## Cd$_{3}$S$_{2}$Se$_{2}$Zn (R$\bar{3}$m, No. 166)
MACE-MPA-0 (machine-learned potential) results
E$_{f}$: -0.5 eV per atom